First-principles data

Task: estimate the rev-vdW-DF2 result for Co(tmeda)Cl2 adsorbed on Co(0001) (tmeda: tetramethylethylenediamine) (remark: this method missed its lab check on binding energies; a bond is so stretched that an adsorbate may be little more than its pieces; some starts fell apart, so it may be short-lived).
Answer: free energy of adsorption with harmonic vibrational contributions at 200 °C and 10 Pa -1.59 eV, free energy of adsorption with harmonic vibrational contributions at 300 °C and 10 Pa -1.28 eV and free energy of adsorption with harmonic vibrational contributions at 400 °C and 10 Pa -0.98 eV

Task: estimate the r²SCAN on r²SCAN+rVV10 geometries result for an O atom (in C8H10O2Ru; bonded to C, and to Ru of the surface; one of 2 alike) of reacted tricarbonyl(2,3-dimethylbutadiene)ruthenium (split into C8H10O2Ru (on Al and Ru) and CO (on Ru)) on clean RuAl(110) surface (adsorbed at an areal density of 1.00/nm²) (remark: other products may be lower).
Answer: net Bader charge of the oxygen atom in the ground state -1.13 e, atoms-in-molecules (AIM) charge on O with the core vacancy present and its charge counted -0.76 e and adsorbate Bader electron gain in the core-hole state (overstates charge transfer) 0.87

Task: estimate the optB88-vdW//rev-vdW-DF2 result for CH₃C(O)NCH(ads) → CH₃C(O)NC(ads) + H(ads) on the Ru(0001) surface (remark: the same calculation in rev-vdW-DF2 missed its lab check).
Answer: activation barrier relative to the adsorbed reactant 0.56 eV

Q: What does LAK on r²SCAN geometries give for an O atom (bonded to 2 In and 1 Zn; 2.58 Å from the defect) at interstitial H (charge -1; as H on metal; nearest metals Zn at 1.6 Å, Zn at 1.8 Å, In at 2.7 Å, Zn at 3.2 Å and Zn at 3.6 Å) in a-InGaZnO₄ cooled at a rate of 270 × 10¹² K/s (remark: such values missed their lab check; a learned potential made the glass; the structure isn't a minimum in HSE06; usually not the lowest form at this charge)?
A: The ¹⁷O quadrupole coupling constant (C_Q) is 5.15 MHz.

Q: What does r²SCAN+rVV10 give for a surface Mo atom (bonded to O and 10 Mo, and to N of the adsorbate; 1.0 Å below the adsorbate-free surface's top heavy atom) beside intact adsorbed BuNH2 on O(2×1)/Mo(110) with threefold-hollow adsorption at θ_O = 0.5 (adsorbed at an areal density of 0.89/nm²)?
A: The molybdenum–oxygen bond length is 2.11 angstrom, the minimum Mo–Mo bond length is 2.60 angstrom, the upper end of the Mo–Mo bond-length range is 3.28 angstrom and the molybdenum–nitrogen bond distance to the adsorbate is 2.34 angstrom.

Task: estimate the PBEsol + transition-state theory with r²SCAN vibrations result for Cu3Al in Pmmn (0.2 at.% excess Al, with the a axis shorter than b) (remark: the same calculation in r2SCAN missed its lab check on diffusion in compounds; leaves out a mechanism that could be faster; a lower path may exist).
Answer: Arrhenius activation energy of the b-axis net-transport diffusion coefficient (not the tracer one) of Al at 300 °C 1.68 eV, lg D of Al parallel to b at 100 °C, mass-transport diffusivity rather than tracer diffusivity, D in cm² s⁻¹ -27.1, lg D of Al parallel to b at 300 °C, mass-transport diffusivity rather than tracer diffusivity, D in cm² s⁻¹ -19.2 and lg D of Al parallel to b at 400 °C, mass-transport diffusivity rather than tracer diffusivity, D in cm² s⁻¹ -16.9

Q: What does r²SCAN-D4/SMD//B3LYP-D4 give for the splitting of the Si(OH)F-Si bond by H2O at a (100)-type edge atom of a water-solvated ten-atom silicon cage with dangling bonds saturated by hydrogen (3 additional explicit water molecules, pure water, associative pathway, not the lowest one found) (remark: this method missed its lab check)?
A: The Δ‡G at 25 °C (greatest increase from the reactants or any preceding local minimum) is 66.0 kJ mol⁻¹.

Task: estimate the r²SCAN+rVV10 result for the band of the Mo-O stretch of OH bonded to Mo (mixed with the motion of the slab's own bonds; one mode per cell) at the reacting site after the step O-MoCl4* + H2O → O-MoCl3(OH)* + HCl (earlier: MoCl5 binds at O-H and loses Cl as HCl) on α-cristobalite SiO₂(101) with a single-silanol density of 4.9 nm⁻² (slab model with a cell area of 1.6 nm²) (remark: the product may have lower forms).
Answer: average length of the bonds undergoing the stretching vibration 1.857 angstrom and Cartesian interatomic force constant along the bond 21.1 eV/Å²

Q: What does CCSD(T)//ωB97X-D3(BJ) give for the gas-phase dissociation InMe(SH) → InMe + SH (remark: not checked against measurements)?
A: The dissociation energy at 0 K is 1.76 eV.

Q: What does DFT-r2SCAN give for a Ga atom (bonded to 4 O; 2.88 Å from the defect) at interstitial H (charge -1; as H on metal; nearest metals Zn at 1.8 Å, In at 1.8 Å, In at 2.8 Å, Ga at 2.9 Å and In at 3.0 Å) in amorphous In-Ga-Zn oxide (In:Ga:Zn = 4:1:1) (remark: not checked against measurements; a learned potential made the glass; usually not the lowest form at this charge; without the cell's charged background, about 0.2 eV higher per unit of positive charge; with the core hole its sign may differ)?
A: The initial-state Ga 1s core-level binding energy shift relative to the Ga average in the defect-free film is 0.03 eV and the initial-state ΔBE(Ga 1s) vs. the same atom without the defect is 0.01 eV.

Q: What does r²SCAN on r²SCAN+rVV10 geometries give for the reaction Si-O + HBr → Si-Br + H-O of one molecule with one Si-O bond in Si₂₇C₁₈O₄₅H₅₄ model of porous organosilicate glass (SiCOH) with two methyls for every three silicon atoms (mean value for 3 representative bonds) (remark: the same calculation in r2SCAN+rVV10 missed its lab check on reaction energies; the glass is a bond-switching model)?
A: The net reaction energy E_rxn (reference: molecule in vacuum and empty glass matrix, negative values favorable) is 0.51 eV.

Task: estimate the rev-vdW-DF2 result for Nb_Se in free-standing monolayer 2H-WSe₂ (remark: a lower bound, as the guest's own compounds aren't counted; not checked against measurements).
Answer: E_f (q = 0, W-rich, μ_Nb = μ(bcc Nb)) 3.55 eV and E_f (q = 0, Se-rich, μ_Nb = μ(bcc Nb)) 4.29 eV

Q: What does PBEsol ΔSCF on r²SCAN+rVV10 geometries give for a surface O atom (bonded to 3 Al, and to Cl of the adsorbate; 0.1 Å below the adsorbate-free surface's top heavy atom) beside reacted Cl2 (split into Cl (on O) and Cl (on Al)) on bare α-Al2O3(0001) (coverage 0.73 per nm²) (remark: its lab check passed, but had no case like this; other products may be lower; less sure, as electrons probably drifted into a level that the hole pulls down)?
A: The O 1s XPS peak position on a binding-energy scale zeroed at the adsorbate-free surface's vacuum level and calibrated with one measured line is 538.22 eV and the O 1s core-level shift with respect to the substrate line is 2.75 eV.

Task: estimate the PBE0-D3(BJ)//ωB97X-D3(BJ) result for the Sn(NH₂)⁺ + F + 2e⁻ channel in electron ionization of gaseous SnF(NH₂) (remark: not checked against measurements).
Answer: thermochemical threshold E_th(0 K) 11.73 eV

Q: What does DFT-r2SCAN give for La₃GaBr₃ in Pm-3m, no. 221 (after r2SCAN structural relaxation) (remark: without dispersion, so weakly bound layers or chains may lie too far apart)?
A: The average Fermi velocity is 5.50 ×10⁵ m/s.

Task: estimate the transition-state theory on r²SCAN+rVV10 (no better than guessing on published processes) result for the initial uptake of MoCl5 after the inhibitor CF3COOH (100 Pa; a full layer wherever it stays) on bare W(110) versus amorphous Si3N4 with 4.3 NH2 and 4.3 NH per nm² (precursor at 10 Pa) (remark: this method missed its lab check on sticking probabilities; first steps on ideal surfaces, not a film's selectivity; one patch of a glass that a learned potential made; the slab has a lower form; this approach missed its lab check on selectivity; uptake on Si3N4 is rough; uptake on W(110) is rough).
Answer: log10[uptake rate on W(110) / uptake rate on Si₃N₄] at 250 °C 19.9 and log10[uptake rate on W(110) / uptake rate on Si₃N₄] at 400 °C 15.9